Calculated properties

crystal & space group & functional & remark & result \\
\hline
PdGeTe & Pca21 & r²SCAN & - & intensity reflection coefficient at 450 nm 58 %; intensity reflection coefficient at 550 nm 58 %; intensity reflection coefficient at 633 nm 59 %; intensity reflection coefficient at 650 nm 59 % \\
Pd4Ag3Au & I4/mmm & r²SCAN & - & principal component of the electric field gradient at the palladium site -2.19 ×10²¹ V/m²; EFG asymmetry parameter η at the Pd site 0.55; magnitude of e²qQ/h at the Pd site 34.9 MHz; highest Pd NQR frequency 9.94 MHz \\
SrCuScS3 & C2/m & r²SCAN & - & nearest-neighbour Cu–S distance 2.31 Å; nearest-neighbour Sc–S distance 2.58 Å; nearest-neighbour Sr–S distance 2.89 Å \\
Cu6MnWSe8 & P-4m2 & r²SCAN & - & magnetization 0.10 T; DOS spin polarization at EF 100 % \\
ErSb2O4Cl & P4/mmm & r²SCAN & 4f levels left out & ΔE_hull 0.0 meV/atom; density ρ 6.86 g cm⁻³; formation energy E_f calculated with spin–orbit coupling (SOC) -2.223 eV/atom \\
BaCeCl5 & C2/c & r2SCAN+U & - & VBM-referenced center of mass of the occupied Cl 3p partial DOS -2.90 eV \\
Rh4Zn3Si & I4/mmm & r²SCAN & - & λ_dip (reflectance) 610 nm; reflectivity at the dip wavelength 48 % \\
La2Pt3AgAs4 & P-4m2 & r²SCAN & - & number of 5d electrons per lanthanum atom in filled states 2.1; occupied La 5d band centre relative to EF -3.20 eV; number of 4f electrons per lanthanum atom in filled states 0.2; occupied La 4f band centre relative to EF -1.95 eV; number of 5d electrons per platinum atom in filled states 8.8; occupied Pt 5d band centre relative to EF -3.97 eV \\